DFT results

We ran PET-OMat-S (machine-learned potential) on PtCo₅Si₃ (space group Amm2, No. 38) (remark: without LO-TO splitting) and found that its highest zone-center phonon frequency is 466 cm-1.

We ran DFT (LDA) on AgCuO₄ (space group Imma, No. 74) (+1% uniaxial strain parallel to [010]) and found that its density of states within about 0.4 eV of the Fermi level is 0.759 states/eV per atom and its largest spin moment on one atom is 0.009 μB.